First-principles data

Within harmonic transition-state theory on r2SCAN+rVV10//rev-vdW-DF2, the reaction O2* → 2 O* on Si-terminated PtSi(011) (axes b < a < c) (remark: the same calculation in rev-vdW-DF2 missed its lab check on barriers; the surface itself rearranges; it probably has a faster way to split; no saddle, as the path falls straight to the products; a reactant or product has no intact minimum) is found to have a log10 of the backward rate constant in site⁻¹ s⁻¹ at 300 °C and unit coverages of -14.0. the reaction Ru(C2H5)Cp(CO)* → Ru(C2H5)(Cp)* + CO* on Ru(10-11) was studied in harmonic transition-state theory on r2SCAN+rVV10//rev-vdW-DF2 (remark: the same calculation in rev-vdW-DF2 missed its lab check on barriers; the barrier may be far too high, as the path may not begin at the reactant's lowest pose; the path may not begin at the reactant's pose), where its log10 of the backward rate constant in site⁻¹ s⁻¹ at 300 °C and unit coverages equals 3.6. Within harmonic transition-state theory on rev-vdW-DF2, the reaction Mo((CH3)3CN)(NH3)* → Mo((CH3)3CN)* + NH3* on Mo/N-terminated β-Mo2N(001) (remark: this method missed its lab check on barriers; the program warned about an electronic state) is found to have a log10 of the backward rate constant in site⁻¹ s⁻¹ at 300 °C and unit coverages of 6.1. Within harmonic transition-state theory on rev-vdW-DF2, TiI4(ads) + AlH3(ads) → AlH3I(ads) + TiI3(ads) on Al-terminated γ-TiAl(110) (remark: this method missed its lab check on barriers; a bond is so stretched that an adsorbate may be little more than its pieces; only an estimate, as no saddle converged; further bonds break past the saddle) is found to have a log10 of the backward rate constant in site⁻¹ s⁻¹ at 300 °C and unit coverages of -5.0. Within harmonic transition-state theory on RPBE//rev-vdW-DF2, the reaction Al(acac)Cl* → AlCl* + acac* on Al/Co-terminated CoAl(110) (acac: acetylacetonate) (remark: DFT didn't follow the whole path) is found to have a log10 of the backward rate constant in site⁻¹ s⁻¹ at 300 °C and unit coverages of 8.9. I transfer from adsorbed SiClI3 to the Si/Ti-terminated C54-TiSi2(131) surface (unit cell with a < b < c) to give SiClI2* and I* was studied in harmonic transition-state theory on RPBE//rev-vdW-DF2 (remark: it probably has a faster way to split; no saddle, as the path falls straight to the products; a reactant or product has no intact minimum), where its log10 of the backward rate constant in site⁻¹ s⁻¹ at 300 °C and unit coverages equals 0.0. the reaction H2* → 2 H* on Mo(110) precovered with 2.3 PhEt per nm² (1.75 nm² cell, PhEt: ethylbenzene) was studied in harmonic transition-state theory on optB88-vdW//rev-vdW-DF2 (remark: the same calculation in rev-vdW-DF2 missed its lab check on clean surfaces' barriers), where its log10 of the backward rate constant in site⁻¹ s⁻¹ at 300 °C and unit coverages equals 5.2 and its log10 of the probability of reaction per impinging gas molecule at 300 °C, provided the layer does not block it equals 0.0. the surface reaction NH3* + O* → NH2* + OH* on the Si-terminated NbSi2(10-12) surface was studied in harmonic transition-state theory on r2SCAN+rVV10//rev-vdW-DF2 (remark: the same calculation in rev-vdW-DF2 missed its lab check on barriers; the barrier may be too low, as DFT didn't follow the whole path), where its log10 of the backward rate constant in site⁻¹ s⁻¹ at 300 °C and unit coverages equals 5.8. the reaction Sc(CH3NC(CH3)NCH2)* → Sc* + CH3NC(CH3)NCH2* on Al/Sc-terminated Al3Sc(111) precovered with 12.1 N per nm² (cell cross-section 1.16 nm^2) was studied in harmonic transition-state theory on RPBE//rev-vdW-DF2 (remark: the surface itself rearranges; the layer rearranges into a higher form than its reference, and a lower one may exist; the layer has a lower arrangement that the search missed; counts from the reactant's rearranged layer; the top may be too high, as its layer is in a higher form than the reactant's; may include a further rebuilding of the surface; only an estimate, as no saddle converged), where its log10 of the backward rate constant in site⁻¹ s⁻¹ at 300 °C and unit coverages equals -2.9. hydrogen abstraction from N2H4* by hfac* yielding NH2NH* and Hhfac* on the (211) face of rhodium (Hhfac: hexafluoroacetylacetone (enol), hfac: hexafluoroacetylacetonate) was studied in harmonic transition-state theory on rev-vdW-DF2 (remark: this method missed its lab check on barriers), where its log10 of the backward rate constant in site⁻¹ s⁻¹ at 300 °C and unit coverages equals 8.5. the elementary step SiH2F* → SiHF* + H* on Si-terminated MoSi2(10-11) (hexagonal phase) was studied in harmonic transition-state theory on optB88-vdW//rev-vdW-DF2 (remark: the same calculation in rev-vdW-DF2 missed its lab check on barriers), where its log10 of the backward rate constant in site⁻¹ s⁻¹ at 300 °C and unit coverages equals 7.0. the dissociation of adsorbed SiI3CH2CHCH2 into adsorbed CH2CHCH2 and SiI3 on the Si-terminated CoSi2(111) surface was studied in harmonic transition-state theory on RPBE//rev-vdW-DF2, where its log10 of the backward rate constant in site⁻¹ s⁻¹ at 300 °C and unit coverages equals -3.5 and its log10 of the reactive sticking probability at 300 °C equals -22.0.